Calculated properties

crystal & symmetry & case & functional & remark & result \\
\hline
bare Si0.5Ge0.5(100), with buckled dimers (p(2×2)) & - & one impact of a neutral 50 eV Ar atom, incident at 30° from the normal, on a line that passes 1.60 Å from Ge 1.5 Å below the top and 0.75 Å from Ge 2.9 Å below the top, slab at 0 K, depths below the host's highest atom, negative above it & r²SCAN molecular dynamics & one trajectory, not a mean & projectile's kinetic energy 0.8 fs into the simulation 50.04 eV; projectile's kinetic energy 5 fs into the simulation 50.00 eV; projectile's kinetic energy 9.2 fs into the simulation 49.80 eV; projectile's kinetic energy 13.4 fs into the simulation 49.10 eV; projectile's kinetic energy 17.7 fs into the simulation 47.13 eV; projectile's kinetic energy 22 fs into the simulation 42.04 eV \\
transformation of surface-bound Ta(CH$_{3}$O)$_{5}$(NH) into surface-bound Ta(CH$_{3}$OH)(CH$_{3}$O)$_{4}$N on the nitrogen-terminated (10$\bar{1}$1) face of epsilon-TaN & - & - & optB88-vdW//rev-vdW-DF2 & the same calculation in rev-vdW-DF2 missed its lab check & E$_{a}$ from the adsorbed reactant 1.19 eV \\
monoclinic HfO2 & P21/c & C on O's site next to Ta on Hf's site, charge -2, spin 1/2, on the O site with 4 Hf at a mean 2.20 Å, about C1 symmetry, nucleus: O with 3 Hf at 2.13 to 2.24 Å and 1 Ta at 2.20 Å, 2.2 Å from the atom with the most spin & DFT-HSE06 & - & ¹⁷O isotropic hyperfine coupling constant -0.17 MHz; A$_{dip}$(¹⁷O) (A∥ = A$_{iso}$ + 2A_dip) -4.89 MHz; ¹⁷O nuclear quadrupole coupling e²Qq/h -1.04 MHz; asymmetry parameter η 0.68; net spin within the atom's Voronoi cell 0.048 electrons; N$_{p}$↑ − N$_{p}$↓ in the atom's PAW sphere 0.010 electrons \\
rutile titanium dioxide & - & magnesium substitutional on titanium next to hydrogen at an interstitial site, q = -1 & DFT-r2SCAN & - & average partial charge from Bader analysis of 2 oxygen atoms 2.8 Å away from the defect center -1.17 e; average partial charge from Bader analysis of 2 titanium atoms 2.9 Å away from the defect center 2.31 e; q$_{Bader}$(O) for one atom 3.0 Å from the defect center -1.20 e; q$_{Bader}$(O) for one atom 3.1 Å from the defect center -1.18 e; q$_{Bader}$(O) for one atom 3.5 Å from the defect center -1.18 e; q$_{Bader}$(Ti) for one atom 3.8 Å from the defect center 2.33 e \\
indium phosphide & F$\bar{4}$3m & ordered substitutional alloy with Al occupying 1/8 of the In sites, charge-neutral In$_{7}$AlP$_{8}$ cell with F$\bar{4}$3m symmetry, under [111] uniaxial tensile stress, remaining stresses zero & RPBE & - & tensile stress (true) at 1% extension 1.00 GPa; tensile stress (true) at 2.5% extension 2.47 GPa; tensile stress (true) at 5% extension 4.77 GPa; tensile stress (true) at 7.5% extension 6.79 GPa; tensile stress (true) at 10% extension 8.39 GPa; tensile stress (true) at 12.5% extension 9.46 GPa \\
rutile germanium dioxide & - & platinum substitutional on germanium, net magnetization 1 μB (q = +1), 0 μB (q = 0) & DD-r²SCAN & such barriers missed their lab check, and real ones can be far lower & Marcus activation energy for hole capture by the defect in charge state 0 0.01 eV \\
Ti(CH$_{3}$)Cl$_{3}$* → Ti(CH$_{2}$)Cl$_{3}$* + H* on the Al-terminated Al$_{3}$Ti(110) surface with 5.7 C$_{2}$H$_{5}$/nm² preadsorbed & - & 1.4 nm² surface supercell & harmonic transition-state theory on rev-vdW-DF2 & this method missed its lab check on clean surfaces' barriers; an adsorbed state may be short-lived; the layer rearranges into a higher form than its reference, and a lower one may exist; a lower path may have been missed; may be too fast, as any rise to the separated fragments isn't counted & lg(k$_{fwd}$/s⁻¹) at 200 °C -8.2; lg(k$_{fwd}$/s⁻¹) at 300 °C -4.6; lg(k$_{fwd}$/s⁻¹) at 400 °C -2.2 \\
Y/P co-doped tetragonal HfO$_{2}$ (P42/nmc) with 6.25% Y and 6.25% P on the cation sites & - & zero pressure, one Hf$_{28}$Y$_{2}$P$_{2}$O$_{64}$ SQS & r²SCAN+rVV10 & this method missed its lab check; the tetragonal cell is distorted, and is tetragonal only on average & energy relative to the polar orthorhombic Pca2_1 phase -94.3 meV per formula unit \\
Co atom dissolved interstitially in amorphous As$_{2}$Se$_{3}$ & - & +1 charge state, average over supercells & DFT-r2SCAN & a learned potential made the glass; the guest binds to a flaw of the glass in some cells & Bader charge of Co at the start of migration 0.54 e; net spin moment at the start of migration 1 μ_B; nearest-neighbour distance of Co in the initial state of migration 2.35 angstrom; glass strain energy at the initial minimum of the migration path 1.26 eV \\
gas-phase formation of TiF$_{2}$I$_{2}$ and HI from TiFI$_{3}$ and HF by protonolysis & - & - & ωB97X-D3(BJ) & - & reacting Ti-I bond length in reactant 1 2.50 angstrom; Mayer bond order in reactant 1 of the Ti–I bond involved in the reaction 1.29; Hirshfeld charge of Ti in the first reactant 0.33 e; H–F bond length (reacting bond, second reactant) 0.93 angstrom; H–F Mayer bond order in the second reactant (reacting bond) 0.97 \\
(0001) face of beta-Si$_{3}$N$_{4}$ bearing 6.0 fluorine atoms and 6.0 NH groups per square nanometer & - & etch step (*N)2SiF2 + COF2(g) → (*N)SiF3 + *N(COF) (COF2 breaking the Si-N back bond; once the site has reacted with 1 HF; the site also has a dative bond to *NH2), 1.50 nm² supercell & transition-state theory on HSE06-D3(BJ)//r²SCAN+rVV10 & r2SCAN+rVV10 missed its lab check on barriers & base-10 logarithm of the reaction rate in s⁻¹ per unoccupied site, starting from the gaseous reactant at 1 Torr and 25 °C -25.1; base-10 logarithm of the reaction rate in s⁻¹ per unoccupied site, starting from the gaseous reactant at 1 Torr and 250 °C -14.4; base-10 logarithm of the reaction rate in s⁻¹ per unoccupied site, starting from the gaseous reactant at 1 Torr and 600 °C -8.5; log base 10 of the per-second reaction rate constant of the adsorbed species at 25 °C -17.3; log base 10 of the per-second reaction rate constant of the adsorbed species at 250 °C -5.5 \\
c-boron nitride & - & nickel substitutional on boron, net magnetization 3 μB (q = 0), 2 μB (q = -1) & DD-r²SCAN & such values missed their lab check & Franck–Condon shift d$_{FC}$ in charge state 0, from the geometry of charge state -1 0.49 eV; mean number of phonons emitted (Huang–Rhys factor) on relaxing in charge state 0 from the charge -1 geometry 5.6; energy of the effective phonon mode at charge 0, 1D configuration coordinate for the 0/-1 transition 71 meV; Franck–Condon shift d$_{FC}$ in charge state -1, from the geometry of charge state 0 0.51 eV; mean number of phonons emitted (Huang–Rhys factor) on relaxing in charge state -1 from the charge 0 geometry 5.7; energy of the effective phonon mode at charge -1, 1D configuration coordinate for the 0/-1 transition 74 meV \\
amorphous mixed oxide of indium, gallium and zinc in the atomic proportions 1:3:6 & - & Zn atom (with a share of the trapped electrons; neighbours O at 1.99, 2.13 and 2.15 Å; H at 2.20 Å; nearest metal Zn at 2.53 Å; 1.63 Å from the defect) at an O vacancy holding one H (charge -1; as H on metal; the missing O was bonded to 1 In, 1 Ga and 2 Zn; nearest metals Zn at 1.6 Å, Zn at 1.8 Å, Ga at 2.2 Å, In at 2.3 Å and Zn at 2.6 Å) & LAK on r²SCAN geometries & such values missed their lab check; a learned potential made the glass; it may ionize in a larger cell; metals trap two of the electrons, and in HSE06 such forms are almost never as stable as charge +1; the sign means little, as η is near 1 & ⁶⁷Zn NMR quadrupolar coupling parameter C_Q 22.5 MHz; electric field gradient asymmetry parameter 0.92 \\
Pd-site vacancy at the Si-terminated surface of the MnP-type PdSi(011) slab & - & ideal bulk truncation, energetically most favorable termination & DFT-r2SCAN & not checked against measurements; its lowest form is Si vacancy plus Si on Pd's site; a lower path may exist; this ideal face wouldn't be stable in equilibrium & Vineyard prefactor for hopping across [100] 16 THz; imaginary frequency of the transition state across [100] (absolute value) 2.4 THz \\
aqueous-phase reaction [Cu(H$_{2}$O)$_{6}$]²⁺ + C$_{6}$H$_{18}$N$_{4}$ → [Cu(C$_{6}$H$_{18}$N$_{4}$)(H$_{2}$O)]²⁺ + 5 H$_{2}$O & - & ligand, in any protonation state: triethylenetetramine & LC-ωPBE-D3(BJ)/SMD//B3LYP-D4 with no outer waters & the same calculation in ωB97M-V/SMD missed its lab check; the method's mean absolute error on like measurements is 10.4 log units & log₁₀ K$_{bind}$ (25 °C) 45.2 \\
decomposition of Si$_{2}$H$_{6}$* to SiH$_{3}$SiH$_{2}$* + H* on Ru/Si-terminated RuSi(110) in the CsCl structure type, preloaded with 7.2 Cl/nm² & - & 0.97 nm² surface supercell & rev-vdW-DF2 & this method missed its lab check on clean surfaces' barriers; the surface itself rearranges; the layer rearranges into a higher form than its reference, and a lower one may exist; any barrier to entering the layer is left out & apparent activation barrier, referenced to the gas-phase reactant -0.97 eV \\